Simulation summary

- Hf(NH2)Cl4* → Hf(NH2)Cl3* + Cl* on Hf/N-terminated HfN(100): rev-vdW-DF2 (remark: the program warned about an electronic state) Hf-Cl distance in the transition state (breaking bond) 3.31 Å, magnitude of the transition state's imaginary frequency (rigid slab) 68 cm-1, net Bader charge on the adsorbate in the transition state -1.32 e, zero-point correction to the forward barrier -0.01 eV